HSE06 on r²SCAN geometries run on InGaAs2, recoiling As atom, CuAu-ordered zinc blende structure, bonded to 2 Ga and 2 In, 144-atom cell at 0 K, kicked about 3° off [111], 70° from pointing at a bonded neighbour, on a line that passes 2.2 Å from the As atom 3.3 Å ahead, one trajectory after a recoil of 9.95 eV (remark: not checked against measurements) finished: potential energy over the perfect crystal's (at the trajectory's highest frame) = 9.13 eV
r²SCAN+rVV10 run on pristine Ir(111) slab, band of the bend of CH bonded to two C and Ir (the 5th highest in wavenumber of 5 such; 3 modes per cell) at the reacting site after the step RuCp2 → Ru(C5H5)* + C5H5*, supercell cross-section 1.0 nm² (remark: such values missed their lab check in r2SCAN+rVV10; the product may have lower forms) finished: harmonic wavenumber of the band's lowest mode = 831 cm-1, harmonic wavenumber of the band's highest mode = 860 cm-1